According to DFT (r2SCAN), Ti2Rh5Si in Pbam has a density of states within about 0.4 eV of the Fermi level of 0.386 states/eV per atom.

At the DFT-PBEsol level, the Li_Cu defect (site 3 of 4) in ordered Mg0.75Zn0.25Cu2 in Cm (1 in 24) shows a density of states within about 0.4 eV of the Fermi level of 0.372 states/eV per atom.

At the DFT (r2SCAN) level, the Cu_Nb defect in A15 Nb3Pt in Pm-3n (1 in 24) shows a density of states within about 0.4 eV of the Fermi level of 0.914 states/eV per atom.

According to TM, the Lu_Y defect (next to 2 Sb, 1 Sn and 3 Te) in Y8SnSb3Te4 in R-3m (6.25% Lu) has a density of states within about 0.4 eV of the Fermi level of 0.344 states/eV per atom.